Au$_2$K$_3$Br$_5$ in I4/mmm
functional: MACE-MPA-0 (machine-learned potential)
remark: without LO-TO splitting
ω$_{max}$(Γ): 194 cm-1

PbGeBr$_4$ in C2/m
functional: rVV10
remark: without LO-TO splitting
ω$_{max}$(Γ): 153 cm-1

KCd2BO3F2 in R32
functional: SevenNet-l3i5 (machine-learned potential)
remark: without LO-TO splitting
ω$_{max}$(Γ): 1201 cm-1

ULi$_4$O$_5$ in I4/m, +2.25% biaxial strain in the (001) plane
functional: MACE-MPA-0 (machine-learned potential)
remark: without LO-TO splitting
ω$_{max}$(Γ): 684 cm-1